{"formula": "β-Si3N4", "sg": "P63/m", "case": "Mn on Si's site, charge +1, spin 1, about Cs symmetry, nucleus: Si with 4 N at 1.72 to 1.76 Å, 3.09 Å from the atom with the most spin, mean of 2 alike", "xc": "hybrid DFT (HSE06)", "remark": "the isotropic part lacks core polarization", "A_iso(²⁹Si) [MHz]": -7.00, "A_dip(²⁹Si) (A∥ = A_iso + 2A_dip) [MHz]": -0.91}
{"formula": "4H-silicon carbide", "sg": "P63mc, hexagonal", "case": "oxygen interstitial, 4H polytype, charge +1, spin 1/2, about Cs symmetry, nucleus: Si with 4 C at 1.86 to 1.89 Å, 4.41 Å from the atom with the most spin, mean of 2 alike", "xc": "r2SCAN on HSE06 geometries", "remark": "the isotropic part lacks core polarization", "A_iso(²⁹Si) [MHz]": -13.0, "A_dip(²⁹Si) (A∥ = A_iso + 2A_dip) [MHz]": -1.56}
{"formula": "Si (silicon)", "case": "oxygen–carbon complex (O_i–C_i), charge +1, spin 1/2, about Cs symmetry, nucleus: Si with 1 O at 1.77 Å, 1 C at 1.82 Å and 3 Si at 2.32 to 2.59 Å, 1.82 Å from the atom with the most spin, mean of 2 alike", "xc": "r2SCAN on HSE06 geometries", "remark": "sensitive to the k-mesh; rough, as it's sensitive to the k-mesh; the isotropic part lacks core polarization", "A_iso(²⁹Si) [MHz]": 34.5, "A_dip(²⁹Si) (A∥ = A_iso + 2A_dip) [MHz]": 1.00}
{"formula": "HfO2", "sg": "Pca21", "case": "Si on Hf's site, charge +1, spin 1/2, about C1 symmetry, nucleus: Si with 6 O at 1.78 to 1.87 Å, part of the defect, 1.78 Å from the atom with the most spin", "xc": "PBEsol on HSE06 geometries", "remark": "the electron may be partly the host's own; the isotropic part lacks core polarization", "A_iso(²⁹Si) [MHz]": 26.5, "A_dip(²⁹Si) (A∥ = A_iso + 2A_dip) [MHz]": -0.49}
{"formula": "alpha-quartz silica", "sg": "P3221, trigonal", "case": "hydrogen–fluorine complex (H_i–F_O), charge -1, spin 1/2, about C1 symmetry, nucleus: Si with 1 H at 1.63 Å, 3 O at 1.67 to 1.71 Å, 1 F at 1.68 Å and 1 Si at 2.58 Å, 2.58 Å from the atom with the most spin", "xc": "hybrid DFT (HSE06)", "remark": "this charge is never the stable one; the isotropic part lacks core polarization", "A_iso(²⁹Si) [MHz]": 23.8, "A_dip(²⁹Si) (A∥ = A_iso + 2A_dip) [MHz]": -9.12}
{"formula": "orthorhombic Si2N2O (disilicon dinitride oxide)", "sg": "Cmc21, orthorhombic", "case": "vacancy–carbon complex (V_O–C_N), charge 0, spin 1/2, about C1 symmetry, nucleus: Si with 1 O at 1.63 Å, 2 N at 1.72 to 1.73 Å and 1 C at 1.81 Å, 1.81 Å from the atom with the most spin", "xc": "r2SCAN on HSE06 geometries", "remark": "the isotropic part lacks core polarization", "A_iso(²⁹Si) [MHz]": 35.7, "A_dip(²⁹Si) (A∥ = A_iso + 2A_dip) [MHz]": -1.20}
{"formula": "zinc-blende SiGe", "case": "vacancy–boron complex (V_Si–B_Si), an ordered alloy, charge 0, spin 1/2, about Cs symmetry, nucleus: Si with 4 Ge at 2.40 to 2.41 Å, 6.11 Å from the atom with the most spin, mean of 2 alike", "xc": "PBEsol on HSE06 geometries", "remark": "the isotropic part lacks core polarization", "A_iso(²⁹Si) [MHz]": -12.1, "A_dip(²⁹Si) (A∥ = A_iso + 2A_dip) [MHz]": -2.16}